crystal & space group & method & remark & energy of formation [eV per atom] \\
\hline
PtIrNiSi3 & Pm & r2SCAN & - & -0.54 \\
CoGaGe & Pnma & BEEF-vdW & - & -0.13 \\
InGaTi5Sb7 & R3m & r2SCAN & - & -0.12 \\
LiAlSe2 & I-42d & SevenNet-0 (machine-learned potential) & - & -1.10 \\
Sc2Ru3Co & R-3m & PET-OMat-S (machine-learned potential) & - & -0.35 \\
Ta2Ti2WRu3 & P4mm & RPA@r²SCAN & - & -0.46 \\
TlPVO4 & C2/c & PBE+U & - & -2.29 \\
HfW2AlC2 & P63/mmc & LAK & doubtful: it includes the strain energy of another functional's geometry & -0.36 \\
Sr4In2Ge2BiAs & Pm & r2SCAN & doubtful: it includes the strain energy of another functional's geometry & -0.78 \\
Al7P3As3Sb & Imm2 & TM & doubtful: it includes the strain energy of another functional's geometry & -0.38 \\
WFePt6 & P4/mmm & PBEsol & - & -0.22 \\
Mn2CuNiSe4 & P-42m & mBEEF & doubtful: it includes the strain energy of another functional's geometry & -0.43 \\
Sr2HfVO6 & P-1 & PBE+U & - & -3.36 \\
Pd2Au3AgIn3 & P-62m & PET-MAD-S 1.6 (machine-learned potential) & - & -0.24 \\
Cu2In4AsPSe4 & C222 & r2SCAN & - & -0.50 \\
B4P2AsSb & P3m1 & WC & doubtful: it includes the strain energy of another functional's geometry & -0.02 \\